DFT results

* CCHCCHO* + O* -> CCHCCO* + OH* on Ru (10-15): r²SCAN+rVV10//rev-vdW-DF2 (remark: the same calculation in rev-vdW-DF2 missed its lab check; a much lower path may exist) activation barrier with respect to the separately adsorbed reactants 2.42 eV
* the reaction Mo(C6H6)2* + O* → Mo(cyclo[CCHCHCHCHCH])(C6H6)* + OH* on Mo(321): r²SCAN+rVV10//rev-vdW-DF2 (remark: the same calculation in rev-vdW-DF2 missed its lab check) activation barrier with respect to the separately adsorbed reactants 1.86 eV
* RhCl(PF3)2* + H* -> Rh(PF3)2* + HCl* on Rh (211): RPBE//rev-vdW-DF2 (remark: a bond is so stretched that an adsorbate may be little more than its pieces; freeing the products takes more than this barrier; the barrier may be far too high, as the path may not begin at the reactant's lowest pose; probably too high; only an estimate, as no saddle converged; a reactant or product has no intact minimum) activation barrier with respect to the separately adsorbed reactants 0.95 eV
* bimolecular surface reaction of IrCl3 and Si(CH3)3 adsorbates to IrCl2 and SiCl(CH3)3 adsorbates on the (111) face of iridium: optB88-vdW//rev-vdW-DF2 (remark: the same calculation in rev-vdW-DF2 missed its lab check) activation barrier with respect to the separately adsorbed reactants 1.44 eV